First-principles data

According to harmonic transition-state theory on r2SCAN+rVV10//rev-vdW-DF2, CH3NC* → CH2NC* + H* on Al/Ir-terminated IrAl(110) (remark: the same calculation in rev-vdW-DF2 missed its lab check on barriers) has a lg(k_fwd/s⁻¹) at 200 °C of 0.0, a lg(k_fwd/s⁻¹) at 300 °C of 2.0, a lg(k_fwd/s⁻¹) at 400 °C of 3.4 and a log10 of the backward rate constant in site⁻¹ s⁻¹ at 300 °C and unit coverages of 4.5. According to harmonic transition-state theory on rev-vdW-DF2, CH3N(CH2)NH2(ads) → CH3NCH2(ads) + NH2(ads) on Mo(110) (remark: this method missed its lab check on barriers) has a lg(k_fwd/s⁻¹) at 200 °C of 10.4, a lg(k_fwd/s⁻¹) at 300 °C of 10.9, a lg(k_fwd/s⁻¹) at 400 °C of 11.3 and a log10 of the backward rate constant in site⁻¹ s⁻¹ at 300 °C and unit coverages of -10.8. According to harmonic transition-state theory on rev-vdW-DF2, the reaction PH2* → PH* + H* on Si-terminated PtSi(011) (axes b < a < c) (remark: this method missed its lab check on barriers; the barrier may be too low, as DFT didn't follow the whole path) has a lg(k_fwd/s⁻¹) at 200 °C of 3.9, a lg(k_fwd/s⁻¹) at 300 °C of 5.3, a lg(k_fwd/s⁻¹) at 400 °C of 6.4 and a log10 of the backward rate constant in site⁻¹ s⁻¹ at 300 °C and unit coverages of 4.1. According to harmonic transition-state theory on optB88-vdW//rev-vdW-DF2, CH3CH(CH3)NH* → CH3CH(CH3)N* + H* on Ni/Si-terminated NiSi(111) (remark: the same calculation in rev-vdW-DF2 missed its lab check on barriers) has a lg(k_fwd/s⁻¹) at 200 °C of 6.5, a lg(k_fwd/s⁻¹) at 300 °C of 7.6, a lg(k_fwd/s⁻¹) at 400 °C of 8.3 and a log10 of the backward rate constant in site⁻¹ s⁻¹ at 300 °C and unit coverages of 3.9.